Simulation summary

Within r2SCAN+rVV10, CaIn2 (space group P63/mmc) is found to have a density of 5.62 g/cm³, a cohesive energy of 3.10 eV/atom and a states at Fermi level of 0.123 per eV per atom.
Ba2InRuO6 (space group P-3m1, trigonal) was studied in r2SCAN, where its density equals 6.77 g/cm³, its energy above competing phases equals 29 meV/atom and its cohesive energy equals 5.17 eV/atom.
Within r2SCAN+rVV10, ordered CdSiAs0.5P1.5 (space group C2, monoclinic) is found to have a density of 4.31 g/cm³, an energy above competing phases of 3 meV/atom and a cohesive energy of 3.51 eV/atom.
NbIn31Sn16S16 (space group P2, monoclinic) was studied in r2SCAN+rVV10, where its density equals 5.18 g/cm³, its energy above competing phases equals 123 meV/atom, its cohesive energy equals 3.29 eV/atom and its states at Fermi level equals 0.01 per eV per atom.
Within r2SCAN, Be26FeSe27 (space group F-43m) is found to have a density of 4.27 g/cm³, an energy above competing phases of 13 meV/atom and a cohesive energy of 4.09 eV/atom.
Within r2SCAN, Lu12RuTa3O28 (space group C2, monoclinic) is found to have a density of 9.52 g/cm³, an energy above competing phases of 7 meV/atom and a cohesive energy of 7.17 eV/atom.
Within r2SCAN, ZrRhSb (space group F-43m) is found to have a density of 8.39 g/cm³, an energy above competing phases of -315 meV/atom and a cohesive energy of 5.68 eV/atom.
Zr2CuAs (space group P2_1/m, monoclinic) was studied in r2SCAN, where its density equals 7.39 g/cm³, its energy above competing phases equals 17 meV/atom, its cohesive energy equals 5.34 eV/atom and its states at Fermi level equals 0.66 per eV per atom.
Within r2SCAN, OsSbSe (space group P21/c) is found to have a density of 10.74 g/cm³, an energy above competing phases of -71 meV/atom and a cohesive energy of 4.64 eV/atom. In experiments on it, the density is 10.89 g/cm³ (arsenopyrite type, 298 K, X-ray density).
Within r2SCAN, PtHf23N12 (space group Pmm2, orthorhombic) (no spin) is found to have a density of 13.43 g/cm³, a cohesive energy of 7.09 eV/atom and a states at Fermi level of 0.286 per eV per atom.
realgar (As4S4) (space group P21/c) was studied in r2SCAN+rVV10, where its density equals 3.60 g/cm³, its energy above competing phases equals 22 meV/atom and its cohesive energy equals 3.21 eV/atom. In experiments on it, the density is 3.51 g/cm³ (red, monoclinic (realgar)).
In2V2O7 (space group C2/m) was studied in r2SCAN, where its density equals 5.03 g/cm³, its energy above competing phases equals 16 meV/atom and its cohesive energy equals 5.36 eV/atom.
Within r2SCAN+rVV10, Mg3TeSe2 (space group Cmc21) is found to have a density of 3.51 g/cm³, an energy above competing phases of 20 meV/atom and a cohesive energy of 3.53 eV/atom.
YCu6O8I (space group Fm-3m, cubic) was studied in r2SCAN, where its density equals 6.10 g/cm³, its energy above competing phases equals -3 meV/atom, its cohesive energy equals 4.44 eV/atom and its states at Fermi level equals 0.21 per eV per atom.
Within r2SCAN, ScRh3Si2 (space group Imma, orthorhombic) is found to have a density of 7.47 g/cm³, an energy above competing phases of 35 meV/atom, a cohesive energy of 5.95 eV/atom and a states at Fermi level of 0.19 per eV per atom.
Within r2SCAN+rVV10, Ca6N3HCl2 (space group P-3m1, trigonal) is found to have a density of 2.77 g/cm³, an energy above competing phases of 2 meV/atom and a cohesive energy of 4.31 eV/atom.